With r²SCAN+rVV10//rev-vdW-DF2, we obtain for the dissociation of adsorbed CH3CH(CH3)OH into adsorbed CH3C(CH3)OH and H on CO-precovered Ru(0001) (9.8 CO per nm²) (1.02 nm² cell) (remark: the same calculation in rev-vdW-DF2 missed its lab check on clean surfaces' barriers; the barrier may be too high, as the path starts above the reactants' lowest state; the barrier may be too low, as DFT didn't follow the whole path; any barrier to entering the layer is left out) an energy of the transition state relative to the gas-phase reactant of -0.12 eV.
With r²SCAN+rVV10//rev-vdW-DF2, we obtain for bond scission H2O* → OH* + H* on Mo(110) bearing 1.1 coadsorbed toluene per nm² (1.75 nm² cell) (remark: the same calculation in rev-vdW-DF2 missed its lab check on clean surfaces' barriers; any barrier to entering the layer is left out) an energy of the transition state relative to the gas-phase reactant of -0.35 eV.